DFT-PBEsol run on Ag4TiTeS3 [Cm] finished: compression modulus = 53 GPa
DFT-PBEsol run on BaGa2O4 [Fd-3m] finished: compression modulus = 135 GPa
PET-MAD-S 1.6 (machine-learned potential) run on trigonal Zn3Hg3S4Se2 [P3m1, trigonal] finished: compression modulus = 59 GPa
DFT-PBEsol run on rhombohedral SnCdAsSb [R3m, rhombohedral] finished: compression modulus = 45 GPa
PET-OMAD-S (machine-learned potential) run on cubic Sn3LaP4 [Pm-3m, cubic] finished: compression modulus = 69 GPa
SG4 run on cubic ordered NaBr0.75I0.25 [Pm-3m, cubic] finished: compression modulus = 18 GPa
PET-OMat-S+D3(BJ) (machine-learned potential) run on tetragonal ordered In0.2Ga0.8Sb [I-4m2, tetragonal] finished: compression modulus = 48 GPa
PET-MAD-S 1.6 (machine-learned potential) run on orthorhombic CdZn2Al3La6 [Cmmm, orthorhombic] finished: compression modulus = 46 GPa
DFT (LDA) run on tetragonal NiSiP2 [P-4m2, tetragonal] finished: compression modulus = 127 GPa
DFT (LDA) run on cubic ZnLiN [F-43m, cubic] finished: compression modulus = 141 GPa
rVV10 run on NbCu3 [Pm-3m] finished: compression modulus = 144 GPa
PET-MAD-S 1.6 (machine-learned potential) run on orthorhombic Al6P3As2Sb [Pmm2, orthorhombic] finished: compression modulus = 70 GPa
DFT-PBEsol run on orthorhombic B4PAsSb2 [Amm2, orthorhombic] finished: compression modulus = 125 GPa
rev-vdW-DF2 run on Pt2S2SeTe [P3m1] finished: compression modulus = 47 GPa
MACE-MPA-0 (machine-learned potential) run on trigonal AlGaInP3 [P3m1, trigonal] finished: compression modulus = 81 GPa
EAM (force field) run on orthorhombic Ag4Pt3Pd2 [Fmm2, orthorhombic] finished: compression modulus = 167 GPa